First-principles data

Task: estimate the r²SCAN+U result for AlV2O2(BO3) in Pbam.
Answer: cell volume per atom 9 A^3/atom

Q: What does HSE06 give for Au1 In1 Ti1 in F4̄3m, #216?
A: The calculated lowest direct bandgap is 1.16 eV and the calculated E_g (with SOC) is 0.67 eV.

Q: What does r2SCAN give for Ir1 W1(102) surface in P4/mmm, #123?
A: The WF is 4.6 eV.

Q: What does r²SCAN+D4 give for Ge1 Lu1 Se3 in P2₁/c, #14?
A: The density is 7.21 g/cm3 and the E_compound − E_competing phases is 119 meV atom⁻¹.

Task: estimate the r²SCAN+rVV10 result for NaAlGe in P4/nmm.
Answer: formation energy -0.3 eV per atom

Task: estimate the r²SCAN+U, scaled to measurement result for K2SrBr4 in Pbam (ion: Mn2+, site: Sr).
Answer: Mn²⁺ emission energy (r2SCAN+U) 2.09 eV

Task: estimate the r2SCAN result for Al3 C3 La1 in P6₃/mmc, #194.
Answer: cell volume per atom 13 A^3/atom

Q: What does r2SCAN give for Ga3 O5 Rb1(101) surface in Pna2₁, #33 (remark: perhaps lowered by a distortion)?
A: The surface energy per unit area is 1.0 J/m2.